Calculated properties

rhombohedral Ga6 Li3 Zn1 [R-3m]
functional: r²SCAN
formation energy: -0.26 eV/atom

Hf12Ta2Sn [R-3]
functional: r²SCAN
volume: 21.7 Å³/atom